DFT results

The Ga 2p core level of D019 Ti3Ga (P63/mmc) (reference: gallium, in space group 64) was studied in DFT (r2SCAN), where its binding energy from the Fermi level equals 1115.52 eV, its binding energy shift equals -0.88 eV, its initial state part of the shift equals -0.85 eV and its screening part of the shift equals -0.03 eV.
Within DFT (r2SCAN), the N(1s) photoemission peak of C3 N2 Zr8 (No. 12) (reference: TiN, in space group 225) is found to have a binding energy from the Fermi level of 396.98 eV, a binding energy shift of -0.19 eV, an initial state part of the shift of -0.19 eV and a screening part of the shift of 0.00 eV.
The Rh(3d) photoemission peak of CsCl-type RhIn (reference: rhodium, in space group 225) was studied in DFT (r2SCAN), where its binding energy from the Fermi level equals 306.75 eV, its binding energy shift equals -0.45 eV, its initial state part of the shift equals -0.66 eV and its screening part of the shift equals 0.21 eV.
Within DFT (r2SCAN), the Y(3d) photoemission peak of O1 Sc1 Y3 (No. 221) (reference: yttrium, in space group 194) is found to have a binding energy from the Fermi level of 155.71 eV, a binding energy shift of -0.09 eV, an initial state part of the shift of -0.09 eV and a screening part of the shift of 0.00 eV.
Within DFT (r2SCAN), the Nb 3d core level of Nb5Si3 (I4/mcm) (reference: niobium, in space group 229) is found to have a binding energy from the Fermi level of 203.23 eV, a binding energy shift of 0.93 eV, an initial state part of the shift of 0.88 eV and a screening part of the shift of 0.05 eV.
The V(2p3/2) photoemission peak of VO<sub>2</sub>(B) was studied in r²SCAN+U, where its binding energy from the Fermi level equals 515.68 eV.
Within DFT (r2SCAN), the Al 2p core level of Cu3Al (Pmmn) (reference: aluminium, in space group 225) is found to have a binding energy from the Fermi level of 72.53 eV, a binding energy shift of -0.17 eV, an initial state part of the shift of -0.43 eV and a screening part of the shift of 0.25 eV.
The Hf 4f core level of Hf5N4 (R-3m) (reference: hafnium, in space group 194) was studied in DFT (r2SCAN), where its binding energy from the Fermi level equals 14.77 eV, its binding energy shift equals 0.57 eV, its initial state part of the shift equals 0.43 eV and its screening part of the shift equals 0.14 eV.
Within hybrid DFT (HSE06), the C(1s) photoemission peak of rock-salt ZrC (No. 225) is found to have a binding energy from the Fermi level of 281.02 eV.
Within DFT (r2SCAN), the Rh 3d core level of Rh4Zn2GaGe (P4/mmm) (reference: rhodium, in space group 225) is found to have a binding energy from the Fermi level of 307.13 eV, a binding energy shift of -0.07 eV, an initial state part of the shift of -0.43 eV and a screening part of the shift of 0.36 eV.
Within DFT (r2SCAN), the O(1s) photoemission peak of CoPdO<sub>2</sub> delafossite (reference: IrO2, in space group 136) is found to have a binding energy from the Fermi level of 530.20 eV, a binding energy shift of 0.20 eV, an initial state part of the shift of -0.09 eV and a screening part of the shift of 0.29 eV.
Within hybrid DFT (HSE06), the Te(3d5/2) photoemission peak of Ta1 Te4 (No. 124) is found to have a binding energy from the Fermi level of 569.93 eV.